Q: What does PBEsol ΔSCF on r2SCAN+rVV10 geometries give for a surface Ir atom (bonded to 9 Ir, and to I of the adsorbate; 1.2 Å below the adsorbate-free surface's top heavy atom) beside intact adsorbed SiH2I2 on Ir(111), with a quarter layer of O in fcc hollows (2×2) (coverage 0.98 per nm²) (remark: its lab check passed, but had no case like this; at best metastable, as a reacted form is lower)?
A: The BE(Ir 4f7/2) relative to the Fermi edge with single-line experimental calibration is 60.41 eV and the ΔBE(Ir 4f7/2) vs. the substrate peak is -0.39 eV.